anti-NiAs-type NbN, +1.5% uniaxial strain along [11-20] by PBEsol+DMFT -> maximum long-time d-shell magnetic moment in the paramagnetic phase 0.045 Bohr magnetons, largest equal-time local magnetic moment of any d shell 1.566 Bohr magnetons, m*/m$_{band}$ 1.077
La$_{4}$NiO$_{8}$ [Cmmm] by r²SCAN -> formation energy per atom -3.05 eV/atom